Calculated properties

In5Ga2P5As2 (R3m, no. 160) (at 3 GPa) was studied in evGW0@r2SCAN, where its calculated bandgap energy equals 1.20 eV.
Within r2SCAN+D3(BJ), BiScO2S (P4mm, no. 99) is found to have a ΔE_f of -2.23 eV/atom.